Calculated properties

Compound  Symmetry  Case  Method  Remark  Result
ZnFeCr4S8  F-43m  -  MACE-MPA-0 (machine-learned potential)  not the ground state  formation energy per atom -0.64 eV atom⁻¹
MoW3S6Se2  Cm  -  PBE+D3(BJ)  -  formation energy per atom -0.87 eV atom⁻¹
CdHgSTe  P3m1  +1% uniaxial strain along [0001]  PBE  without LO-TO splitting  highest phonon wavenumber at q = 0 (without LO–TO splitting) 238 cm-1
SnPt3S2Se6  -  two-dimensional crystal, -0.8% uniaxial strain along a shortest lattice vector  PBE  -  lattice parameter a 3.698 Å; lattice parameter b 12.90 Å; average nearest-neighbor distance 2.489 Å; vertical height h between the lowest and highest atoms 3.113 Å; distance from selenium to the closest atom in its first coordination shell 2.524 Å; longest Se bond length in the first coordination shell 2.729 Å
Mg4CuO5  I4/m  -  PBE  -  atomic volume 9.6 Å³ per atom
W3MoO12  P4  +1.5% biaxial strain in the (001) plane, other dimensions held  MACE-MPA-0 (machine-learned potential)  -  energy difference ΔE with respect to the unstrained lattice 4.977 meV per atom; average in-plane stress (σxx + σyy)/2 (tensile > 0) 4.826 GPa
PbZnSe2  P3m1  -  rev-vdW-DF2  -  hole conductivity effective mass (directional harmonic mean) 0.540 m_0
titanium monofluoride  P6_3mc  at 10 GPa  MACE-MPA-0 (machine-learned potential)  -  atomic volume 11.1 Å³ per atom